crystal, system, method, remark, result
gaseous BMe2(NMe3), name: dimethyl(trimethylamine)boron, PBE0-D3(BJ)//ωB97X-D3(BJ), not checked against measurements, IP_vert 5.16 eV; adiabatic ionisation energy 4.27 eV
gaseous TaO2(OH), name: hydroxodioxotantalum, ωB97M-V//ωB97X-D3(BJ), not checked against measurements, IP_vert 10.37 eV; adiabatic ionisation energy 9.94 eV; vertical EA 2.23 eV; electron affinity (adiabatic) 2.35 eV; vertical detachment energy (VDE) of the anion 2.55 eV
gaseous SnHCl, name: chlorohydridotin, r2SCAN-D4//ωB97X-D3(BJ), not checked against measurements, IP_vert 9.12 eV; first adiabatic ionization energy (cation relaxes to a rearranged structure) 8.60 eV; vertical EA 1.38 eV; electron affinity (adiabatic) 1.53 eV; vertical detachment energy (VDE) of the anion 1.59 eV
gaseous WOBr4, name: tetrabromooxotungsten, ωB97M-V//ωB97X-D3(BJ), not checked against measurements, IP_vert 10.14 eV; first adiabatic ionization energy (cation relaxes to a rearranged structure) 9.38 eV; vertical EA 3.86 eV; electron affinity (adiabatic) 4.04 eV; vertical detachment energy (VDE) of the anion 4.18 eV
gaseous Os(OH), name: hydroxoosmium, B2GP-PLYP-D3(BJ)//ωB97X-D3(BJ), "not checked against measurements; includes a large, rough spin-orbit shift", IP_vert 8.42 eV
gaseous PtMe(cod), "name: (1,5-cyclooctadiene)(methyl)platinum", ωB97M-V//ωB97X-D3(BJ), not checked against measurements, "IP_vert 6.22 eV; adiabatic ionisation energy 5.91 eV; vertical EA 0.42 eV; electron affinity (adiabatic, anion rearranged) 1.18 eV; vertical photodetachment energy of the anion in its rearranged form 1.88 eV"
gaseous Al(SiMe3)Cl2, name: dichloro(trimethylsilyl)aluminium, B2GP-PLYP-D3(BJ)//ωB97X-D3(BJ), not checked against measurements, IP_vert 9.33 eV; adiabatic ionisation energy 8.52 eV; vertical EA 0.07 eV; electron affinity (adiabatic) 0.94 eV; vertical detachment energy (VDE) of the anion 1.89 eV
gaseous RuF(CO), name: carbonylfluororuthenium, CCSD(T)//ωB97X-D3(BJ), "not checked against measurements; not a one-electron transition, so may not be a spectrum's first strong band", IP_vert 9.58 eV
gaseous BH(OMe)2, name: dimethoxyborane, PBE0-D3(BJ)//ωB97X-D3(BJ), not checked against measurements, IP_vert 10.39 eV; adiabatic ionisation energy 10.07 eV
gaseous LaCl3(NCMe), name: (acetonitrile)trichlorolanthanum, PBE0-D3(BJ)//ωB97X-D3(BJ), not checked against measurements, IP_vert 9.88 eV; adiabatic ionisation energy 9.17 eV; vertical EA 0.43 eV; electron affinity (adiabatic) 1.39 eV; vertical detachment energy (VDE) of the anion 2.93 eV
gaseous CH3I, name: iodomethane, r2SCAN-D4//ωB97X-D3(BJ), this method's mean absolute error is over its lab check's limit, IP_vert 9.38 eV
gaseous TaCl5(NCMe), name: (acetonitrile)pentachlorotantalum, B2GP-PLYP-D3(BJ)//ωB97X-D3(BJ), not checked against measurements, IP_vert 10.00 eV; adiabatic ionisation energy 9.36 eV; vertical EA 1.66 eV; electron affinity (adiabatic) 1.99 eV; vertical detachment energy (VDE) of the anion 2.26 eV